crystal  symmetry  case  functional  electronic density of states near the Fermi level (within about 0.4 eV) [states/eV per atom]
hexagonal NbMo3C2N2  P-6m2, #187  neutral C on the N site, 32-atom host supercell  GGA-PBEsol  0.279